bare Si(001)-2×1, band of the Si-H stretch of SiH bonded to three Si (one mode per cell) at the reacting site after the step SiH3Cl(g) → SiH2Cl* + H* (at the two atoms of one dimer (bare Si and bare Si)), slab model with a cell area of 2.4 nm²
functional: r2SCAN+rVV10
remark: not checked against measurements; this method's intensities are noisy on Si and Ge, and weak ones by twofold or more; the product may have lower forms
I_IR per cell (E ⊥ surface): 6.7 km/mol

α-cristobalite SiO₂(101) surface with 4.9 single silanol groups per nm², band of the umbrella of CH3 bonded to N (mixed with the antisymmetric deformation of CH3 bonded to Si; 2 modes per cell) at the reacting site after the step O-H* + SiMe2(NMe2)2 → O-SiMe2(NMe2)* + HNMe2, slab model with a cell area of 1.6 nm²
functional: PBEsol
remark: not checked against measurements; the product may have lower forms
I_IR per cell (E ⊥ surface): 5.8 km/mol

bare Ru(0001), band of the Ru-N stretch of NH bonded to C and Ru (one mode per cell) at the reacting site after the step aniline → NHPh* + H* (aniline dissociates at a bond to H), 1.0 nm² cell
functional: r2SCAN+rVV10
remark: not checked against measurements; the product may have lower forms
I_IR per cell (E ⊥ surface): 2.4 km/mol

(0001) face of beta-Si₃N₄ carrying 6.0 NH₂ sites and 6.0 NH sites per nm², band of the Si-N stretch of NH2 bonded to Si (mixed with the motion of the slab's own bonds; one mode per cell) at the reacting site before the step N-H* + SiH2I2 → N-SiH2I* + HI, slab model with a cell area of 1.5 nm²
functional: rev-vdW-DF2
remark: not checked against measurements
I_IR per cell (E ⊥ surface): 17 km/mol

(-111) facet of monoclinic ZrO₂ hydroxylated to 4.5 bridging OH sites per nm², band of the bend of OH bonded to two Zr (the 2nd highest in wavenumber of 4 such; one mode per cell) at the reacting site after the step O-H* + MoO2Cl2 → O-MoO2Cl* + HCl, slab model with a cell area of 1.3 nm²
functional: PBEsol
remark: not checked against measurements; the product may have lower forms; rough, from few k-points
in-plane infrared intensity I_x + I_y per cell: 230 km/mol

clean (111) surface of copper, band of the antisymmetric C-H stretch of CH3 bonded to C (mixed with the antisymmetric C-H stretch of CH2 bonded to C and S; the lower in wavenumber of 2 such; one mode per cell) at the reacting site after the step EtSH → SEt* + H* (EtSH dissociates at a bond to H), slab model with a cell area of 0.9 nm²
functional: r2SCAN+rVV10
remark: not checked against measurements; the product may have lower forms
I_IR per cell (E ⊥ surface): 1.8 km/mol

hydroxylated monoclinic HfO2(-111), with 2.3 terminal OH and 2.3 bridging OH per nm², band of the skeletal bend at Hf bonded to seven O (mixed with the Hf-O stretch of O bonded to C and Hf; antisymmetric Hf-O stretch of O bonded to C and two Hf; one mode per cell) at the reacting site after the step O-H* + Hf(OMe)4 → O-Hf(OMe)3* + MeOH, 1.3 nm² cell
functional: PBEsol
remark: not checked against measurements; the product may have lower forms; less sure, as it couples to atoms that were held
I_IR per cell (E ⊥ surface): 33 km/mol

AlN(10-10) with OH and H coadsorbed one per site on all first-layer Al and N atoms respectively, band of the bend of OH bonded to Al (mixed with the Al-O stretch of OH bonded to Al; 6 modes per cell), slab model with a cell area of 0.9 nm²
functional: PBEsol
remark: not checked against measurements
I_IR per cell (E ⊥ surface): 130 km/mol

(3 OH + H₂O)/GaN(0001) with one adsorbate atop every surface Ga, band of the Ga-O stretch of OH2 bonded to Ga (mixed with the torsion of OH bonded to Ga; 3 modes per cell), slab model with a cell area of 1.0 nm²
functional: PBEsol
remark: not checked against measurements; the slab has an unscreened polarization field; rough, from few k-points
in-plane infrared intensity I_x + I_y per cell: 74 km/mol

otherwise hydrogen-terminated Ge(110) surface, band of the rock of AsH2 bonded to Ge (mixed with the wag of AsH2 bonded to Ge; one mode per cell) at the reacting site after the step AsH3(g) → AsH2* + H* (at two bonded surface atoms (bare Ge and bare Ge)), slab model with a cell area of 1.4 nm²
functional: PBEsol
remark: not checked against measurements; the product may have lower forms
I_IR per cell (E ⊥ surface): 0.0 km/mol

hydroxylated MgO(111), with 13.1 bridging OH per nm², band of the bend of OH bonded to three Mg (the higher in wavenumber of 2 such; 4 modes per cell) at the reacting site after the step O-H* + HfCl4 → O-HfCl3* + HCl, slab model with a cell area of 0.9 nm²
functional: r2SCAN+rVV10
remark: not checked against measurements; the product may have lower forms
I_IR per cell (E ⊥ surface): 72 km/mol